Calculated properties

When monoclinic TiZr$_3$S$_4$Se$_4$ in Cm is calculated with optB86b-vdW (remark: doubtful: it includes the strain energy of another functional's geometry), the ΔH$_{mix}$ relative to ZrSSe (P63mc) and TiSSe (P63mc) is 16.33 meV atom⁻¹. When ZrTi3S4Se4 in Cm is calculated with r²SCAN+D3(BJ)-ATM (remark: doubtful: it includes the strain energy of another functional's geometry), the ΔH$_{mix}$ relative to ZrSSe (P63mc) and TiSSe (P63mc) is 19.12 meV atom⁻¹.